First-principles data

Al1 Cu1 P4 Sn2 in I4̄2m by r2SCAN+rVV10 -> magnetic moment 0.00 μB/atom
Bi2 Rb1 S4 Tl1 in P2/m by DFT (r2SCAN) -> average electron effective mass 0.26 m_0
marcasite-type RuTe₂, temperature: 300, grain: 50 by Boltzmann equation in PET-MAD, on a structure that the potential relaxed and DFT didn't -> mean LTC at room temperature (phonon Boltzmann equation, machine-learned force field) 19.21 W/m·K, lattice thermal conductivity (LTC) along the highest-LTC direction, MLFF-based BTE, 300 K 21.79 W/m·K, smallest eigenvalue of κ_lat (ML potential, phonon BTE, T = 300 K) 17.76 W/m·K, ratio of maximum to minimum directional lattice thermal conductivity at room temperature from the Boltzmann transport equation with a machine learning interatomic potential 1.23, direction-averaged LTC in the isotopically pure limit at room temperature (MLP-based phonon BTE) 21.44 W/m·K, average fractional linewidth Γ/ω at room temperature from the phonon BTE with an ML potential 0.3 %
O6 Pd1 Pt2 Zn1 in Cmmm by PBEsol, quasi-harmonic to first order -> αL (directional mean, 300 K, PBEsol) 6.1 ppm/K, average αL (PBEsol, 300–1000 K) 7.6 ppm/K, average Grüneisen parameter at room temperature (PBEsol) 1.40